HSE06 run on Y,Sc-codoped polar orthorhombic (Pca2_1) HfO2 with Y on 3.12% and Sc on 3.12% of the cation sites and compensating vacancies on 1.56% of the O sites, stress-free, one quasi-random Hf30YScO63 cell, single domain, axis 1 the long one and 3 along the polarization as counted from fluorite (remark: not checked against measurements) finished: d33 piezoelectric coefficient = -1.5 pm/V, d31 piezoelectric coefficient = -3.5 pm/V, d32 piezoelectric coefficient = -1.4 pm/V, d15 piezoelectric coefficient = -3.2 pm/V, d24 piezoelectric coefficient = 5.8 pm/V, d33,f piezo coefficient of a clamped thin film (c-axis direction) = -2.85 pm/V
ωB97M-V//ωB97X-D3(BJ) run on the gas-phase dissociation GaOCl⁺ → GaCl⁺ + O (remark: not checked against measurements) finished: D(0 K) = 2.81 eV
DD-PBE0 run on H_i defect in amorphous In-Ga oxide, cation ratio In:Ga = 1:1, mean over samples, Fermi level at the conduction band minimum, against ½H2 (remark: a learned potential made the glass; the activation energy is too high, to judge by measurements) finished: formation energy of the most stable site plus percolation barrier for migration, charge +1 = 0.76 eV
HSE06 run on sinoite (Si2N2O), Fe_Si center, in its lowest form at each charge (remark: not checked against measurements) finished: Ω_rel for q = -2 with E_F at the valence-band maximum = 15.4 Å^3, relaxation volume for q = -2, E_F at the CBM = -3.2 Å^3
r²SCAN+rVV10 run on bare Pt(111) surface, reaction SiMe2(NMe2)2 → SiMe2(NMe2)* + NMe2* (SiMe2(NMe2)2 = bis(dimethylamino)dimethylsilane), 1.07 nm² cell (remark: its electronic state is in doubt) finished: d_TS(Si–N) of the bond cleaved in the reaction = 2.31 Å, lower bound on ν_imag of the transition state = 115 1/cm
transition-state theory on rev-vdW-DF2//r²SCAN+rVV10 run on bare W(110) surface, reaction Ru(EtCp)2 → Ru(EtCp)* + EtCp* (Ru(EtCp)2 = bis(ethylcyclopentadienyl)ruthenium) at a full inhibitor layer of acetic acid (bound by AcOH → C2H3O2* + ½ H2; 7.4 per nm²), 1.48 nm² cell, gas at 10 Pa (remark: not checked against measurements; a surface atom is drawn up, over an unknown barrier; from a constrained structure, not a true saddle; its electronic state is in doubt; the inhibitors move aside, over an unknown barrier; with estimated vibrations) finished: log10(k/s⁻¹) from the adsorbed state at 250 °C = -84.6
r²SCAN+rVV10 run on amorphous SiOC (9 at.% C, no H, modeled as Si42C10O64), reaction Si-C + HF → Si-F + H-C of one molecule with one Si-C bond, at one 1.98 Å bond picked for a low product, with the attacked Si bonded to 3 O and 1 C, and the leaving C to 4 Si at angles of 108°, 108° and 120° to the bond (remark: this method missed its lab check on reaction energies; the glass is a bond-switching model) finished: Gibbs free energy of reaction at 25 °C with each gas at 1 bar = -2.05 eV, Gibbs free energy of reaction at 400 °C with each gas at 1 bar = -1.44 eV, Gibbs free energy of reaction at 900 °C with each gas at 1 bar = -0.63 eV
r²SCAN-D4//ωB97X-D3(BJ) run on gas-phase dissociative electron attachment e⁻ + Rh(C5Me5)(CO) → Rh(CO) + C5Me5⁻ (remark: not checked against measurements; a ground state's spin is unsure) finished: thermodynamic threshold energy at 0 K = 1.83 eV